DFT results

formula; system; theory; remark; result
methylated amorphous SiO2 (a model of SiOCH), with 2.8 Si-CH3 and 1.4 OH per nm², carrying the product of O-H* + Ru(dmpd)2 → O-Ru(dmpd)* + Hdmpd; reaction Ru(dmpd)* + H2 → RuH(dmpd)* + H* (with that H on an atom that held the fragment), A = 1.45 nm² per cell; rev-vdW-DF2//r²SCAN+rVV10; "not checked against measurements; one patch of a glass that a learned potential made; the precursor's own reaction is doubtful; the slab may have a lower form"; "ΔE‡ (from the adsorbed state) 1.01 eV; ETS relative to the separated reactants 0.57 eV; reaction energy from the separated reactants to the adsorbed products 0.51 eV"
clean W(110); "reaction C4H10N* + H2 → BuNH2 + H* at a full inhibitor layer of butylamine (bound by BuNH2 → C4H10N* + ½ H2; 6.1 per nm²), cell footprint 1.48 nm², gas pressure set to 10 Pa"; transition-state theory on r²SCAN+rVV10; "this method missed its lab check on layers' densities and losses; a higher saddle may lie on the way; the loss may only thin the layer"; "log10(net TOF / s⁻¹) at 150 °C, without competing reactions -9.8; log10(net TOF / s⁻¹) at 250 °C, without competing reactions -5.5; log10(net TOF / s⁻¹) at 350 °C, without competing reactions -2.5; log10(net TOF / s⁻¹) at 450 °C, without competing reactions -0.5"
clean Cu(111); "bis(ethylcyclopentadienyl)ruthenium adsorbed on a full inhibitor layer of butyl(dimethylamino)dimethylsilane (bound by SiMe2(nBu)(NMe2) → SiC8H20N* + ½ H2; 1.3 per nm²), cell footprint 1.48 nm², gas pressure set to 10 Pa"; transition-state theory on r²SCAN+rVV10; "not checked against measurements; with estimated vibrations"; base-10 logarithm of the equilibrium fractional coverage of the intact adsorbate at 250 °C, without reactions -6.6
TiN (100), bare; "reaction Ru(tmm)(CO)3 → Ru(tmm)(CO)2* + CO* (Ru(tmm)(CO)3 = tricarbonyl(trimethylenemethane)ruthenium) at a full inhibitor layer of 2,2,6,6-tetramethyl-3,5-heptanedione (enol) (bound by Hthd → C11H19O2* + ½ H2; 1.7 per nm²), cell footprint 1.78 nm², gas pressure set to 10 Pa"; transition-state theory on optB88-vdW//r²SCAN+rVV10; "not checked against measurements; from a constrained structure, not a true saddle; with estimated vibrations"; "Arrhenius activation energy referenced to the adsorbed state at 250 °C 0.95 eV; common logarithm of the forward reaction rate coefficient (per second, from the adsorbed state) at 250 °C 2.2; common logarithm of the rate coefficient for the reverse process (per second) at 250 °C 7.1; log₁₀ of the forward reaction rate per surface site (s⁻¹) at 250 °C, back reaction ignored -6.1"
Si(100)-(2×1), with one OH and one H on each dimer, and every OH on the same side of the row; MoCl5 adsorbed, 1.18 nm² cell; HSE06-D3(BJ)//r²SCAN+rVV10; "not checked against measurements; a lower, reacted state exists; includes a surface proton's move"; energy of molecular adsorption, with negative values meaning bound -1.80 eV
β-Si₃N₄(0001) functionalized with Si-H (6.0 nm⁻²) and NH (6.0 nm⁻²); reaction Si-H* + RuCp2 → Si-Ru(C5H5)* + CpH (RuCp2 = bis(cyclopentadienyl)ruthenium), cell footprint 1.50 nm², gas pressure set to 10 Pa; transition-state theory on HSE06-D3(BJ)//r²SCAN+rVV10; "r2SCAN+rVV10 missed its lab check on sticking probabilities; a lower path may exist"; "log10(net TOF / s⁻¹) at 150 °C, without competing reactions -24.2; log10(net TOF / s⁻¹) at 250 °C, without competing reactions -19.6; log10(net TOF / s⁻¹) at 350 °C, without competing reactions -16.5; log10(net TOF / s⁻¹) at 450 °C, without competing reactions -14.2"
OH-terminated amorphous HfO₂ (6.7 OH nm⁻²); "HfCl4 adsorbed on a full inhibitor layer of phenylphosphonic acid (bound by PhPO3H2 + OH* → PC6H5O3* + H* + H2O; 3.3 per nm²), less one molecule per cell,, A = 1.19 nm² per cell"; optB88-vdW//r²SCAN+rVV10; "not checked against measurements; includes a rearrangement of the surface; one patch of a glass that a learned potential made"; energy of molecular adsorption, with negative values meaning bound -1.65 eV
OH-terminated amorphous Al₂O₃ (7.2 OH nm⁻²); "H2 adsorbed on a full inhibitor layer of butyltrihydroxysilane (bound by Si(nBu)(OH)3 + OH* → SiC4H11O3* + H2O; 3.6 per nm²), A = 1.11 nm² per cell"; ωB97M-V//r²SCAN+rVV10; "r2SCAN+rVV10 missed its lab check on layers' densities and losses; one patch of a glass that a learned potential made; the slab has a lower form"; energy of molecular adsorption, with negative values meaning bound -0.04 eV
4H-SiC(0001), with one H on each top Si atom; reaction Si-H* + MoF6 → Si-F* + MoHF5, 0.98 nm² cell; HSE06-D3(BJ)//r²SCAN+rVV10; "r2SCAN+rVV10 missed its lab check on barriers; an electron probably moves on adsorption; on the hexagonally stacked one of this polytype's two terraces"; ΔE‡ (from the adsorbed state) 1.35 eV
bare Mo(110); "reaction Ta(NtBu)(NMe2)3 → Ta(NtBu)(NMe2)2* + NMe2* (Ta(NtBu)(NMe2)3 = (tert-butylimido)tris(dimethylamido)tantalum) at a full inhibitor layer of butanethiol (bound by BuSH → C4H9S* + ½ H2; 5.9 per nm²), less one molecule per cell,, 1.54 nm² cell, gas at 10 Pa"; transition-state theory on optB88-vdW//r²SCAN+rVV10; "not checked against measurements; from a constrained structure, not a true saddle; its electronic state is in doubt; the final products' energy is unknown; the inhibitors move aside, over an unknown barrier; with estimated vibrations"; "log10(net TOF / s⁻¹) at 150 °C, without competing reactions -67.2; log10(net TOF / s⁻¹) at 250 °C, without competing reactions -55.5; log10(net TOF / s⁻¹) at 350 °C, without competing reactions -47.6"
hydroxylated monoclinic ZrO2(-111), with 4.5 bridging OH per nm²; reaction O-H* + MoO2(acac)2 → O-MoO2(acac)* + Hacac (MoO2(acac)2 = bis(acetylacetonato)dioxomolybdenum), 1.33 nm² cell; r²SCAN+rVV10; this method missed its lab check on barriers; ETS relative to the separated reactants -1.19 eV
bare Ru(0001); "reaction C7H18NSi* → CH2* + C6H16NSi* at a full inhibitor layer of (diethylamino)trimethylsilane (bound by SiMe3(NEt2) → SiC7H18N* + ½ H2; 1.9 per nm²), 1.57 nm² cell"; r²SCAN+rVV10; "this method missed its lab check on layers' densities and losses; the products may lie far above their lowest places"; energy of reaction to the adsorbed products -0.22 eV
H-terminated Ge(100)-(2×1), one H per surface dimer atom; reaction Ge-H* + Ru(EtCp)2 → Ge-Ru(EtCp)* + EtCpH (Ru(EtCp)2 = bis(ethylcyclopentadienyl)ruthenium), cell footprint 1.28 nm², gas pressure set to 10 Pa; transition-state theory on r²SCAN+rVV10; "this method missed its lab check on sticking probabilities; a lower path may exist; with estimated vibrations"; "log10(net TOF / s⁻¹) at 150 °C, without competing reactions -18.7; log10(net TOF / s⁻¹) at 250 °C, without competing reactions -14.3; log10(net TOF / s⁻¹) at 350 °C, without competing reactions -11.3; log10(net TOF / s⁻¹) at 450 °C, without competing reactions -9.1"
amorphous MoO₃ with 4.1 OH/nm² (model of the native oxide on Mo); "reaction O-H* + HfCl4 → O-HfCl3* + HCl at a full inhibitor layer of ethanol (bound by EtOH + OH* → C2H5O* + H2O; 3.4 per nm²), less one molecule per cell,, cell footprint 1.46 nm², gas pressure set to 10 Pa"; transition-state theory on ωB97M-V//r²SCAN+rVV10; "not checked against measurements; from a constrained structure, not a true saddle; one patch of a glass that a learned potential made; the products lie above the transition state; with estimated vibrations"; common logarithm of the forward reaction rate coefficient (per second, from the adsorbed state) at 250 °C 4.5
clean WC(0001) (W-terminated); "MoO2Cl2 adsorbed on a full inhibitor layer of aniline (bound by aniline → C6H6N* + ½ H2; 3.4 per nm²), A = 0.88 nm² per cell"; transition-state theory on r²SCAN+rVV10; "not checked against measurements; the layer has a lower form; with estimated vibrations"; log10 of the prefactor of molecular desorption in s⁻¹ at 400 °C 18.4
wurtzite CoO(0001) with 5.7 bridging OH per nm² (a model of cobalt's native oxide), carrying the product of Ru(dmbd)(CO)3 → Ru(dmbd)(CO)2* + CO; reaction Ru(dmbd)(CO)2* + H2 → Ru(dmbd)(CO)(H2)* + CO, cell footprint 1.40 nm², gas pressure set to 10 Pa; transition-state theory on HSE06-D3(BJ)//r²SCAN+rVV10; "not checked against measurements; a higher saddle may lie on the way; a lower path may exist; other bonds change too; the ligand could probably leave far faster unaided; with estimated vibrations"; "log10(net TOF / s⁻¹) at 150 °C, without competing reactions -16.8; log10(net TOF / s⁻¹) at 250 °C, without competing reactions -12.6; log10(net TOF / s⁻¹) at 350 °C, without competing reactions -9.8; log10(net TOF / s⁻¹) at 450 °C, without competing reactions -7.7"